Computed values

According to ωB97M-V//r²SCAN+rVV10 with a CCSD(T) cluster correction, the reaction O-H* + SiMe3Cl → O-SiMe3* + HCl (first ligand exchange) on hydroxylated (101) surface of α-cristobalite SiO₂, 4.9 OH nm⁻², all single silanols (cell cross-section 1.63 nm² parallel to the surface) (remark: not checked against measurements) has a precursor-state adsorption energy before reaction (negative = bound) of -0.57 eV, a reaction energy ΔE, separated reactants → separated products of -0.34 eV, an energy of reaction from isolated reactants to adsorbed products, before any product desorbs of -0.57 eV and an energy cost of desorbing the gaseous product from the surface of 0.23 eV.
At the r²SCAN+rVV10 level, the reaction SiH3CH3(g) → SiH2CH3* + H* (dissociative adsorption) at two neighbouring rebonded atoms at a step's foot (bare Ge and bare Ge) on otherwise H-saturated Si(001)(2×1) containing rebonded SB steps (cell cross-section 4.73 nm² parallel to the surface) (remark: not checked against measurements) shows a precursor-state adsorption energy before reaction (negative = bound) of -0.45 eV and an E_rxn (product vs. separated reactants) of -2.03 eV.
According to HSE06-D3(BJ)//r²SCAN+rVV10, the reaction SbH3(g) → SbH2* + H* (dissociative adsorption) at two neighbouring top atoms (bare Si and bare Si) on otherwise H-covered Si(111) (1.15 nm² cell) (remark: not checked against measurements) has a precursor-state adsorption energy before reaction (negative = bound) of -1.01 eV and an E_rxn (product vs. separated reactants) of -3.09 eV.
According to r²SCAN+rVV10, the reaction N-Hf(C5H5)(NMe2)2* + NH3 → N-Hf(C5H5)(NH2)(NMe2)* + HNMe2 (co-reactant's ligand exchange; following N-H* + HfCp(NMe2)3 → N-Hf(C5H5)(NMe2)2* + HNMe2; the grafted Hf is bonded to one NH of the surface) on β-Si₃N₄(0001) surface with 6.0 NH₂/nm² and 6.0 NH/nm² (cell cross-section 1.50 nm² parallel to the surface) (remark: not checked against measurements) has a precursor-state adsorption energy before reaction (negative = bound) of -0.34 eV, a reaction energy ΔE, separated reactants → separated products of 0.10 eV, an E(separated products, best site found) − E(separated reactants) of -0.15 eV, an energy of reaction from isolated reactants to adsorbed products, before any product desorbs of 0.04 eV and an energy cost of desorbing the gaseous product from the surface of 0.06 eV.
At the r²SCAN+rVV10 level, the reaction AsH3(g) + H* → AsH2* + H2(g) (exchange with a surface group; the two bonds swap partners) at a surface Ge atom on Ge(110) surface covered with adsorbed hydrogen (cell cross-section 1.36 nm² parallel to the surface) (remark: not checked against measurements) shows a precursor-state adsorption energy before reaction (negative = bound) of -0.15 eV, a reaction energy ΔE, separated reactants → separated products of -0.49 eV, an energy of reaction from isolated reactants to adsorbed products, before any product desorbs of -0.52 eV and an energy cost of desorbing the gaseous product from the surface of 0.04 eV.
At the RPBE//r²SCAN+rVV10 level, the ligand transfer F* + AlCl(CH3)2 → Cl* + AlF(CH3)2, which hands Cl to a top Hf atom (originally bonded to 5 F and 3 O; already with 2 Cl in place of as many F; already 2.8 Å from its original site) on fluorinated m-HfO₂(-111) with 18.3 F/nm² (simulation cell with a 1.31 nm² cross-section parallel to the surface) (remark: not checked against measurements; the starting surface has a lower form; the surface is metastable, as it has a lower form) shows an adsorption energy of the unreacted molecule (negative = exothermic) of -0.33 eV, an overall reaction energy, separated reactants to separated products of 0.09 eV, an energy of reaction from the isolated reactants to the adsorbed products, without desorption of -0.41 eV and a desorption energy of the gaseous reaction product of 0.50 eV.
According to rev-vdW-DF2//r²SCAN+rVV10, the ligand transfer O* + CCl4 → O-CCl3* + Cl*, which hands Cl to a top Ti atom (originally bonded to 5 O) on pristine rutile TiO₂(110) (simulation cell with a 1.15 nm² cross-section parallel to the surface) (remark: not checked against measurements; sensitive to the slab's thickness) has an adsorption energy of the unreacted molecule (negative = exothermic) of -0.58 eV.